Simulation summary

At the r2SCAN+rVV10 level, bismuth tungstate (Bi<sub>2</sub>WO<sub>6</sub>) [Aea2] shows an electrons' distance to the next band at their edge of 1.06 eV, a holes' least distance to the next band, among the states near their edge of 0.15 eV, a hole mass in the lightest direction of 2.26 mₑ, a hole mass in the heaviest direction of 6.87 mₑ, a distance from the holes' edge to the other spin's of 0.00 eV and a holes' distance to the next band at their edge of 0.43 eV.